- GeHf$_{2}$SiTe$_{8}$ (#8): r2SCANh (remark: doubtful: it includes the strain energy of another functional's geometry) mixing energy relative to HfGeTe$_{4}$ and HfSiTe$_{4}$ in the Cmc21 structure 0.438 meV/atom